Calculated properties

Task: estimate the r2SCAN+D3(BJ)-ATM result for a substitutional vanadium impurity at the tin site in wurtzite-stannite Cu₂ZnSnS₄ (1/4 substitution).
Answer: net spin moment of the cell 1 μB and largest spin moment on one atom 1.201 μB

Q: What does PBEsol+SOC give for Si substituting for O in cubic BaZrO3 [Pm-3m] (8.33% Si)?
A: The net spin moment of the cell is 1.999 μB, the largest spin moment on one atom is 0.448 μB and the largest orbital moment on one atom, in size is 0.002 μB.

Task: estimate the HSE12 result for a substitutional nickel impurity at the platinum site (next to 12 Pt) in Pt₇Sn [Fm3̄m, #225] (1/28 substitution) (remark: doubtful).
Answer: net spin moment of the cell 8.972 μB

Task: estimate the MGGAC result for a neutral missing cadmium atom in Mg₂CdZnO₄ [P4/mmm, #123] (calculated in a cell of 32 atoms) (remark: doubtful: the moment doesn't fit the electron count, so bands are partly filled on this k-mesh).
Answer: net spin moment of the cell 1.556 μB and largest spin moment on one atom 0.268 μB

Task: estimate the HSE12s result for a substitutional gold impurity at the nickel site in NiB₂VO₆ [R3̄, #148] (1/4 substitution) (remark: not the ground state).
Answer: net spin moment of the cell 9 μB and largest spin moment on one atom 1.818 μB

Task: estimate the rVV10 result for a substitutional bismuth impurity at the tellurium site (site 2 of 2) in WMo₂Se₂Te₄ [P6̄m2, #187] (1/16 substitution) (remark: doubtful: the moment doesn't fit the electron count, so bands are partly filled on this k-mesh).
Answer: net spin moment of the cell 0.747 μB and largest spin moment on one atom 0.116 μB

Task: estimate the AM05 result for a substitutional silicon impurity at the phosphorus site in Ba₄Au₂AsP [P2/m, #10] (1/4 substitution).
Answer: net spin moment of the cell 1 μB and largest spin moment on one atom 0.698 μB

Q: What does r2SCAN give for a neutral missing platinum atom (next to 2 Mn, 8 Pt and 2 Y) in YMnPt₆ [P4/mmm, #123] (calculated in a cell of 32 atoms) (remark: doubtful)?
A: The net spin moment of the cell is 17.83 μB.

Q: What does r2SCAN give for Ni substituting for Li (site 2 of 2) in hexagonal LiO [P63/mmc] (1 in 16) (remark: doubtful)?
A: The net spin moment of the cell is 3 μB and the largest spin moment on one atom is 1.864 μB.

Q: What does r2SCAN+D3(BJ)-ATM give for a neutral missing boron atom in NaBH₃ [P1̄, #2] (calculated in a cell of 60 atoms)?
A: The net spin moment of the cell is 1 μB and the largest spin moment on one atom is 0.028 μB.

Task: estimate the HSE06 result for a substitutional gadolinium impurity at the barium site in NiAs-type BaO [P6₃/mmc, #194] (1/18 substitution) (remark: doubtful).
Answer: net spin moment of the cell 7.25 μB and largest spin moment on one atom 6.964 μB

Q: What does r2SCAN+rVV10 give for the neutral hydrogen interstitial in alpha-Mn₂O₃ [Ia3̄, #206] (calculated in a cell of 40 atoms)?
A: The net spin moment of the cell is 63 μB and the largest spin moment on one atom is 3.558 μB.

Task: estimate the B1WC result for a substitutional gold impurity at the mercury site (site 2 of 2) in CdHgTe₂ [P3m1, #156] (1/8 substitution) (remark: doubtful).
Answer: net spin moment of the cell 0.000 μB and largest spin moment on one atom 0.000 μB

Task: estimate the PBEsol result for a neutral Mn interstitial in NaMnBi [P4/nmm] (24-atom cell) (remark: doubtful: the moment doesn't fit the electron count, so bands are partly filled on this k-mesh).
Answer: net spin moment of the cell 3.324 μB and largest spin moment on one atom 3.807 μB

Task: estimate the LDA result for a neutral missing gallium atom (site 3 of 3) in Ga₃Al₂N₄P [Cm, #8] (calculated in a cell of 30 atoms) (remark: doubtful: the moment doesn't fit the electron count, so bands are partly filled on this k-mesh).
Answer: net spin moment of the cell 0.886 μB and largest spin moment on one atom 0.418 μB

Task: estimate the r2SCAN result for a substitutional iron impurity at the germanium site in α-GeTe [R3m, #160] (Fe doping level: 6.25%).
Answer: net spin moment of the cell 4 μB and largest spin moment on one atom 3.426 μB

Task: estimate the PBEsol+D3(BJ) result for Ge substituting for P in H6PNO4 [I-42d] (1 in 4).
Answer: net spin moment of the cell 1 μB

Q: What does r2SCAN+rVV10 give for a substitutional iron impurity at the zinc site in wurtzite ZnSe [P6₃mc, #186] (Fe doping level: 5.56%)?
A: The net spin moment of the cell is 4 μB and the largest spin moment on one atom is 3.421 μB.

Task: estimate the PBEsol result for F substituting for O (site 3 of 3) in Ca3SiO5 [P63mc] (1 in 20).
Answer: net spin moment of the cell 1 μB and largest spin moment on one atom 0.059 μB

Q: What does r2SCAN+D3(BJ) give for a substitutional arsenic impurity at the oxygen site (5-fold site) in palmierite-type Ba₃V₂O₈ (1/16 substitution)?
A: The net spin moment of the cell is 1 μB and the largest spin moment on one atom is 0.370 μB.

Task: estimate the r2SCAN+D3(BJ)-ATM result for a substitutional fluorine impurity at the oxygen site (site 2 of 6) in LaTiNbO₆ [C2, #5] (1/24 substitution).
Answer: net spin moment of the cell 1 μB and largest spin moment on one atom 0.481 μB

Q: What does r2SCAN give for Se substituting for Ag in AgNCO [P21/m] (1 in 8)?
A: The net spin moment of the cell is 1 μB and the largest spin moment on one atom is 0.334 μB.

Q: What does HSE06+D3(BJ) give for Cl substituting for S in ZrSSe [P63mc] (1 in 8) (remark: doubtful)?
A: The net spin moment of the cell is 0.500 μB and the largest spin moment on one atom is 0.085 μB.

Task: estimate the LAK result for Pb substituting for Ga (site 2 of 2) in GaAlB2N4 [P3m1] (12.5% Pb).
Answer: net spin moment of the cell 1 μB and largest spin moment on one atom 0.296 μB